Computed values

PBEsol predicts that cubic Pd2La2O7 (Fd-3m) has a calculated smallest direct gap of 0.901 eV. HSE06 predicts that AgH2OCl (Pmma) (remark: doubtful: it relaxed to a cell whose proportions differ from the given one's by over 8%) has a calculated smallest direct gap of 3.067 eV.